Computed values

MoNiP<sub>2</sub> (space group P6<sub>3</sub>/mmc, #194), (0001)-oriented surface, half a layer of Ni termination above P / DFT (r2SCAN) / tensile surface stress averaged over directions: 2.9 N/m